a free-standing (100) film of 5 cation layers cut from polar orthorhombic (Pca21) ZrO2, polar axis c, bare; HSE06 on r²SCAN+rVV10 geometries (remark: not checked against measurements); E_rel of the parent crystal (reference: bulk monoclinic P21/c) 62.7 meV per cation
a free-standing (110) film of 6 cation layers cut from tetragonal (P42/nmc) HfO2, indexed on a 3.6 × 3.6 × 5.2 Å cell, with 1 × (O replaced by 2 F) on each face per 26 Å² cell; PBEsol on r²SCAN+rVV10 geometries (remark: not checked against measurements); E_rel of the parent crystal (reference: bulk monoclinic P21/c) 134.8 meV per cation